According to r²SCAN, CaRe4B4 (P42/n) (element: H) has an avg. E_bind per interstitial H atom of -0.01 eV, a volumetric strain ΔV/V0 due to filling with H of 2.6 % and a hydrogen uptake in atoms per formula unit of 2.